anti-Ruddlesden-Popper Sr₄Sb₂O in #139 / G0W0 from r2SCAN (with r2SCAN's spin-orbit coupling added) / theoretical spin-orbit-corrected G0W0 minimum direct gap: 2.05 eV / lowest direct bandgap relative to the fundamental bandgap (one-shot GW with spin-orbit interaction): 0.15 eV
Zn₂SnSiAs₄ in #82 / G0W0 from r2SCAN (with r2SCAN's spin-orbit coupling added) / theoretical spin-orbit-corrected G0W0 minimum direct gap: 1.31 eV / lowest direct bandgap relative to the fundamental bandgap (one-shot GW with spin-orbit interaction): 0.00 eV
Rb₂Na₄Ba₆Sr₃Te₁₂ in #164 / G0W0 from r2SCAN (with r2SCAN's spin-orbit coupling added) / theoretical spin-orbit-corrected G0W0 minimum direct gap: 3.23 eV / lowest direct bandgap relative to the fundamental bandgap (one-shot GW with spin-orbit interaction): 0.00 eV
ZnInAsTe in #9 / G0W0 from r2SCAN (with r2SCAN's spin-orbit coupling added) / theoretical spin-orbit-corrected G0W0 minimum direct gap: 1.16 eV / lowest direct bandgap relative to the fundamental bandgap (one-shot GW with spin-orbit interaction): 0.00 eV
Ba₃V₆O₁₇(O₂) in #1 / G0W0 from r2SCAN (with r2SCAN's spin-orbit coupling added) / theoretical spin-orbit-corrected G0W0 minimum direct gap: 4.32 eV
Zr₃TeO₈ in #14 / G0W0 from r2SCAN (with r2SCAN's spin-orbit coupling added) / theoretical spin-orbit-corrected G0W0 minimum direct gap: 4.46 eV / lowest direct bandgap relative to the fundamental bandgap (one-shot GW with spin-orbit interaction): 0.00 eV
2H-silicon carbide in #186 / G0W0 from r2SCAN / theoretical spin-orbit-corrected G0W0 minimum direct gap: 5.40 eV / lowest direct bandgap relative to the fundamental bandgap (one-shot GW with spin-orbit interaction): 1.89 eV
Na₂TiN₂ in #72 / G0W0 from r2SCAN / theoretical spin-orbit-corrected G0W0 minimum direct gap: 3.62 eV / lowest direct bandgap relative to the fundamental bandgap (one-shot GW with spin-orbit interaction): 0.21 eV
LiGeO₂F in #11 / G0W0 from r2SCAN (with r2SCAN's spin-orbit coupling added) / theoretical spin-orbit-corrected G0W0 minimum direct gap: 5.39 eV / lowest direct bandgap relative to the fundamental bandgap (one-shot GW with spin-orbit interaction): 0.00 eV
In₅O₅(OH)Cl₄ in #11 / G0W0 from r2SCAN (with r2SCAN's spin-orbit coupling added) / theoretical spin-orbit-corrected G0W0 minimum direct gap: 2.84 eV / lowest direct bandgap relative to the fundamental bandgap (one-shot GW with spin-orbit interaction): 0.21 eV
SrPbS₂ in #141 / G0W0 from r2SCAN (with r2SCAN's spin-orbit coupling added) / theoretical spin-orbit-corrected G0W0 minimum direct gap: 1.94 eV / lowest direct bandgap relative to the fundamental bandgap (one-shot GW with spin-orbit interaction): 0.00 eV
TlBaBiTeO₆ in #129 / G0W0 from r2SCAN (with r2SCAN's spin-orbit coupling added) / theoretical spin-orbit-corrected G0W0 minimum direct gap: 3.35 eV / lowest direct bandgap relative to the fundamental bandgap (one-shot GW with spin-orbit interaction): 0.53 eV
MgIn₂S₄ (magnesium indium sulfide) in #227 / G0W0 from r2SCAN (with r2SCAN's spin-orbit coupling added) / theoretical spin-orbit-corrected G0W0 minimum direct gap: 3.10 eV / lowest direct bandgap relative to the fundamental bandgap (one-shot GW with spin-orbit interaction): 0.00 eV
Cs2Cd2AsBr3 in P-4m2 / G0W0 from r2SCAN (with r2SCAN's spin-orbit coupling added) / theoretical spin-orbit-corrected G0W0 minimum direct gap: 2.52 eV / lowest direct bandgap relative to the fundamental bandgap (one-shot GW with spin-orbit interaction): 0.25 eV
Na₃Sr₂NbO₆ in #70 / G0W0 from r2SCAN (with r2SCAN's spin-orbit coupling added) / theoretical spin-orbit-corrected G0W0 minimum direct gap: 6.09 eV / lowest direct bandgap relative to the fundamental bandgap (one-shot GW with spin-orbit interaction): 0.11 eV
Cs₂Na₂SnSi₁₁As₁₀P₂ in #6 / G0W0 from r2SCAN (with r2SCAN's spin-orbit coupling added) / theoretical spin-orbit-corrected G0W0 minimum direct gap: 2.22 eV / lowest direct bandgap relative to the fundamental bandgap (one-shot GW with spin-orbit interaction): 0.03 eV
MgCdAs₄ in #22 / G0W0 from r2SCAN (with r2SCAN's spin-orbit coupling added) / theoretical spin-orbit-corrected G0W0 minimum direct gap: 1.62 eV / lowest direct bandgap relative to the fundamental bandgap (one-shot GW with spin-orbit interaction): 0.00 eV
AgZnGaTe₃ in #8 / G0W0 from r2SCAN (with r2SCAN's spin-orbit coupling added) / theoretical spin-orbit-corrected G0W0 minimum direct gap: 1.00 eV / lowest direct bandgap relative to the fundamental bandgap (one-shot GW with spin-orbit interaction): 0.00 eV
RbBaBiTeO6 in F-43m / G0W0 from r2SCAN (with r2SCAN's spin-orbit coupling added) / theoretical spin-orbit-corrected G0W0 minimum direct gap: 4.02 eV / lowest direct bandgap relative to the fundamental bandgap (one-shot GW with spin-orbit interaction): 1.26 eV
CsIn₄As₃Se₂ in #115 / G0W0 from r2SCAN (with r2SCAN's spin-orbit coupling added) / theoretical spin-orbit-corrected G0W0 minimum direct gap: 1.07 eV / lowest direct bandgap relative to the fundamental bandgap (one-shot GW with spin-orbit interaction): 0.00 eV
SeO₂ (selenium(IV) oxide) in #57 / G0W0 from r2SCAN (with r2SCAN's spin-orbit coupling added) / theoretical spin-orbit-corrected G0W0 minimum direct gap: 5.70 eV / lowest direct bandgap relative to the fundamental bandgap (one-shot GW with spin-orbit interaction): 0.38 eV
Ga₆SnO₁₀F₂ in #8 / G0W0 from r2SCAN (with r2SCAN's spin-orbit coupling added) / theoretical spin-orbit-corrected G0W0 minimum direct gap: 4.65 eV / lowest direct bandgap relative to the fundamental bandgap (one-shot GW with spin-orbit interaction): 0.04 eV
Ca3MgSnTe5 in P3m1 / G0W0 from r2SCAN (with r2SCAN's spin-orbit coupling added) / theoretical spin-orbit-corrected G0W0 minimum direct gap: 1.55 eV / lowest direct bandgap relative to the fundamental bandgap (one-shot GW with spin-orbit interaction): 0.00 eV
LiCa₃AlAs₂S₂ in #14 / G0W0 from r2SCAN (with r2SCAN's spin-orbit coupling added) / theoretical spin-orbit-corrected G0W0 minimum direct gap: 2.70 eV / lowest direct bandgap relative to the fundamental bandgap (one-shot GW with spin-orbit interaction): 0.00 eV
LiZnBeAlS₄ in #7 / G0W0 from r2SCAN (with r2SCAN's spin-orbit coupling added) / theoretical spin-orbit-corrected G0W0 minimum direct gap: 5.39 eV
ZnBeTe₂ in #122 / G0W0 from r2SCAN (with r2SCAN's spin-orbit coupling added) / theoretical spin-orbit-corrected G0W0 minimum direct gap: 2.94 eV / lowest direct bandgap relative to the fundamental bandgap (one-shot GW with spin-orbit interaction): 0.06 eV
SrLaAsS in R3m / G0W0 from r2SCAN (with r2SCAN's spin-orbit coupling added) / theoretical spin-orbit-corrected G0W0 minimum direct gap: 1.82 eV / lowest direct bandgap relative to the fundamental bandgap (one-shot GW with spin-orbit interaction): 0.42 eV
BiO₂ (bismuth tetroxide) in #60 / G0W0 from r2SCAN (with r2SCAN's spin-orbit coupling added) / theoretical spin-orbit-corrected G0W0 minimum direct gap: 2.55 eV / lowest direct bandgap relative to the fundamental bandgap (one-shot GW with spin-orbit interaction): 0.06 eV
MgBeS₂ in #33 / G0W0 from r2SCAN / theoretical spin-orbit-corrected G0W0 minimum direct gap: 6.08 eV / lowest direct bandgap relative to the fundamental bandgap (one-shot GW with spin-orbit interaction): 0.03 eV
Y₂Th₄SnSe₁₂ in #6 / G0W0 from r2SCAN (with r2SCAN's spin-orbit coupling added) / theoretical spin-orbit-corrected G0W0 minimum direct gap: 1.24 eV / lowest direct bandgap relative to the fundamental bandgap (one-shot GW with spin-orbit interaction): 0.06 eV
Y₄O₄TeF₂ in #139 / G0W0 from r2SCAN (with r2SCAN's spin-orbit coupling added) / theoretical spin-orbit-corrected G0W0 minimum direct gap: 3.68 eV / lowest direct bandgap relative to the fundamental bandgap (one-shot GW with spin-orbit interaction): 1.22 eV
CdZn₂BeTe₄ in #121 / G0W0 from r2SCAN (with r2SCAN's spin-orbit coupling added) / theoretical spin-orbit-corrected G0W0 minimum direct gap: 2.58 eV / lowest direct bandgap relative to the fundamental bandgap (one-shot GW with spin-orbit interaction): 0.00 eV